Simulation summary

Formula  Case  Method  Remark  Barrier height ΔE‡ referenced to the adsorbed reactant state [eV]  ΔETS (vs. separated reactants) [eV]  Reverse energy barrier from the product state before desorption [eV]
α-cristobalite SiO2(101) surface with 4.9 single silanol groups/nm²  reaction O-H* + LaCp3 → O-La(C5H5)2* + CpH (first ligand exchange), 1.63 nm² surface cell  RPBE//r2SCAN+rVV10  r2SCAN+rVV10 missed its lab check on barriers  0.73  0.70  0.59